* HgInGaTe4 in I-4, under biaxial strain of +2.25% in the (001) plane, other dimensions fixed: DFT-PBE m_e* 0.08 m₀
* cadmium monosulfide (CdS) in P63mc: DFT (LDA) m_e* 0.10 m₀ [lab value: CdS (phase not stated): electron mass 0.2 m_e (isotropic)]
* SnGeS2 in Pmn21, under +1.8% shear between [001] and [100]: DFT (LDA) (remark: doubtful) m_e* 0.30 m₀
* In3AlO6 in R3: WC m_e* 0.18 m₀
* MgGeO2 in P4/nmm: DFT (LDA) m_e* 0.48 m₀
* In2AlP2As in P3m1, (0001) biaxial strain, ε = -1.5%: DFT-PBE m_e* 0.07 m₀
* GaAlO3 in Cm, (100) biaxial strain, ε = +3%: BLYP+D3(BJ) m_e* 0.31 m₀
* ZrSi7C8 in P3m1: DFT-PBEsol m_e* 0.93 m₀
* WSSe in P-3m1, (0001) biaxial strain, ε = -1%: GFN1-xTB (tight binding) m_e* 0.87 m₀
* Li2HgSiTe4 in I-42m: DFT-PBEsol (remark: doubtful) m_e* 0.12 m₀
* ScGa2N3 in Imm2: DFT-PBEsol m_e* 0.30 m₀
* GeBiSbTe4 in R-3m, uniaxially strained by +1% along [1-100]: r2SCAN+rVV10 m_e* 0.12 m₀
* zirconium oxide sulfide (ZrOS) in F-43m: SCAN m_e* 0.53 m₀
* PtPdS4, sheet, +1.5% biaxial strain in its plane: DFT-PBE m_e* 0.39 m₀
* W2MoS6 in P3m1: DFT-r2SCAN m_e* 0.65 m₀
* Ga4AlP5 in R3m, +2.25% shear strain between [11-20] and [1-100]: LAK m_e* 0.36 m₀
* Ga6PAs5 in P3m1, (10-10) biaxial strain, ε = -2.4%: DFT-r2SCAN m_e* 0.17 m₀
* CsLiPb2Cl6 in P4/mmm, under 3 GPa: DFT-PBE (remark: doubtful) m_e* 0.31 m₀
* InScN2 in P3m1: DFT-PBEsol m_e* 0.20 m₀
* Cs2AgInCl6 double perovskite in Fm-3m: DFT-PBEsol m_e* 0.26 m₀
* Cd3Zn3STe5 in Cm, under biaxial strain of -1.5% in the (001) plane, other dimensions fixed: DFT (LDA) m_e* 0.09 m₀
* ScInGa2O6 in R3, +1.5% biaxial strain in the (0001) plane: DFT-PBEsol m_e* 0.29 m₀
* MgZn3O4 in P3m1: DFT-PBEsol m_e* 0.20 m₀
* NaCl-type silver monochloride, (001) biaxial strain, ε = -0.5%: PBEsol+D3(BJ) m_e* 0.25 m₀ [lab value: unstrained AgCl (Fm-3m): electron mass 0.43 m_e]